Formula	Space group	Case	Method	Largest single-site spin moment (m_max) [μB]
monoclinic EuF₇Sn	P2₁	(100) slab, 11.8-Å-thick slab	SOGGA	5.950